Co₃V in Pm3̄m, #221, (111) surface plane, 4.0 Å film
functional: r2SCAN meta-GGA
remark: doubtful
WF: 4.96 eV

Hf₄MgS₈ in C2/m, #12
functional: r²SCAN+SOC
N(E) within ~0.4 eV of EF: 0.340 states/eV per atom

Pd2Ni in C2/m, (001) surface, 11.6 Å film
functional: MEAM (force field)
surface energy: 1.51 J/m^2

InCo₄S₈ in F4̄3m, #216, neutral In-on-S antisite (In_S) (4-fold site), 26-atom cell
functional: DFT (PBEsol)
N(E) within ~0.4 eV of EF: 0.473 states/eV per atom

NiRu₆Ta₅ in Immm, #71, (001) surface plane, 6.4 Å film
functional: HSE06 hybrid DFT
calculated band gap: 0.00 eV

Bi₂Sb₂Se₃Te₃, As-for-Se substitution (As_Se) (3-fold site) in a sheet, 1 in 6
functional: DFT (PBEsol)
substitutional energy: 1.28 eV

Cu₂AuGeTe₄ in I4̄2m, #121, S-for-Te substitution (S_Te), 1 in 16
functional: PET-OMAD-S (machine-learned potential)
substitutional energy: -0.33 eV

IrV₃ in Fm3̄m, #225, (110) surface plane, 4.2 Å film
functional: r²SCAN+rVV10
surface energy: 3.13 J/m^2

AgSc₆Te₂ in P6̄2m, #189, (101̄0) surface plane, 20.2 Å film
functional: rev-vdW-DF2
remark: doubtful: it includes the strain energy of another functional's geometry
surface energy: 1.07 J/m^2

BiTe in P-3m1, Sr substituting for Bi (site 3 of 3), 1 in 18
functional: rev-vdW-DF2
remark: doubtful: the moment doesn't fit the electron count, so bands are partly filled on this k-mesh
total magnetic moment per cell: 0.557 μB
largest atomic spin magnetic moment: 0.055 μB

La₃CaSe₄ in Cmmm, #65, neutral vacant Se site (Va_Se) (next to 1 Ca and 5 La), 32-atom cell
functional: r2SCAN meta-GGA
avg. 1NN radial relaxation around the defect (+ outward, − inward): 0.006 angstrom
largest displacement of a host atom: 0.026 angstrom

Al₃InAs₃Sb in Cm, #8
functional: PET-MAD-S 1.6+D3(BJ) (machine-learned potential)
average volume per atom: 25.3 Å³/atom